DFT results

formula, symmetry, system, method, theoretical energy gap [eV]
Cu2ZnCdGa2S6, P1, +1.2% biaxial strain in the (001) plane, BEEF-vdW, 0.46